With GGA-PBEsol, we obtain for Pd4Pt4Si (Cm) (remark: doubtful: the cell and its end members may not have kept one structure) an energy of mixing from Pd8Si and Pt8Si in the I4/mmm structure of -15.45 meV/atom.